Computed values

| compound | symmetry | system | functional | remark | result |
|---|---|---|---|---|---|
| ordered Ga0.75Sc0.125In0.125N | R-3m | - | PBE | - | me* 0.25 m₀ |
| Li3Fe3NiO8 | R-3m | - | LDA+U | - | total magnetic moment per atom 1.0 Bohr magnetons per atom |
| ordered SrZr0.5Ti0.5O3 | P4/mmm | - | mBJ | - | me* 0.79 m₀ |
| CdBe4SSe4 | Imm2 | - | PET-OMat-S (machine-learned potential) | - | B0 69 GPa |
| tungsten(VI) oxide | Pm-3m | -0.75% isotropic strain within the (110) plane | PBE | - | wavenumber of the lowest-lying optical phonon at the Brillouin zone centre (negative if imaginary) -280.2 1/cm |
| MgCrO3 | Pm-3m | - | r²SCAN | - | V/N 10 Å3/atom |
| ordered Cs0.5Li0.5Cl0.5Br0.5 | R3m | - | PBE | - | lattice parameter a 4.331 Å; lattice parameter c 22.98 Å; mass density 3.406 g/cm3; average distance from each atom to its closest neighbor 2.998 Å; shortest bond length from Br to its first coordination sphere 2.862 Å; longest Br bond length in the first coordination shell 2.862 Å |
| Mn3Co4 | R-3m | -3% isotropic strain within the (0001) plane | MEAM (force field) | - | V/N 11 Å3/atom |
| Sr2HfPbO6 | P4/mmm | - | LAK | doubtful: it includes the strain energy of another functional's geometry | formation energy -2.8 eV atom⁻¹ |
| CsRbCrF6 | Cmcm | - | PBE+U | - | lattice parameter a 6.081 Å; b 15.02 Å; lattice parameter c 7.274 Å |
| diphosphorus pentoxide | Fdd2 | - | BLYP | - | me* 0.56 m₀ |
| AlInGa4As6 | Cm | +3.6% (001) biaxial strain, out-of-plane dimension fixed | MACE-MPA-0 (machine-learned potential) | without LO-TO splitting | highest Γ-point phonon frequency 303 1/cm |
| KLaHf2O6 | Amm2 | - | PBEsol | - | formation energy -3.4 eV atom⁻¹ |
| CoNi3Si4 | R3 | +3% biaxial strain in the (0001) plane, other dimensions held | PBE | - | average distance from each atom to its closest neighbor 2.392 Å; shortest bond length from Ni to its first coordination sphere 2.412 Å; longest Ni bond length in the first coordination shell 2.846 Å |
| NbVO4 | I41md | - | PET-OMat-S (machine-learned potential) | without LO-TO splitting | highest Γ-point phonon frequency 784 1/cm |
| Sb2RuFeO6 | C2/m | at 10 GPa | PBE | doubtful | total magnetic moment per atom 0.3 Bohr magnetons per atom |
| Fe2Ni | I4/mmm | Fmmm input geometry | WC | - | V/N 11 Å3/atom |
| ordered Ge0.5Sn0.5MoTe3 | R3 | -1.5% isotropic strain within the (0001) plane | rev-vdW-DF2 | - | strain along the (0001) plane normal 2.423 % |
| HfPtSe4 | P2/m | - | SevenNet-0+D3(BJ) (machine-learned potential) | - | B0 52 GPa |
| Al5InTe3Se3 | - | 2D form | r²SCAN | - | directionally averaged hole effective mass (harmonic mean) 2.173 m₀ |
| NbV4Mo | F-43m | - | PBEsol | doubtful | DOS near EF (about ±0.2 eV) 0.580 states/eV per atom |
| CoNi2Si6 | P-3m1 | +0.5% isotropic strain within the (0001) plane | PET-OMat-S (machine-learned potential) | - | total energy per atom referenced to zero strain 0.491 meV per atom; average in-plane stress (tensile positive) 1.186 GPa |
| Y2CdSe4 | P3m1 | external pressure of 0.5 GPa | SevenNet-0 (machine-learned potential) | without LO-TO splitting | highest Γ-point phonon frequency 274 1/cm |
| EuGe4Si2 | Cmcm | - | PBE+U | - | total magnetic moment per atom 1.0 Bohr magnetons per atom |